Calculated properties

CCSD(T)//PBE0-D3(BJ) gives the gas-phase reaction InMe3(NH3) → InMe3 + NH3 a bond dissociation enthalpy at 298 K of 61.3 kJ/mol.